Formula  Symmetry  Case  Functional  Average DOS within approximately ±0.2 eV of the Fermi level [states/eV per atom]  Average vF [10⁵ m/s]  Electron spin polarization in an energy window around EF [%]  Largest atomic spin magnetic moment [Bohr magnetons]
orthorhombic FePtPdNi  #47  biaxially strained by -2.4% in the (001) plane  LDA (VWN)  0.920  2.861  -58.30  3.098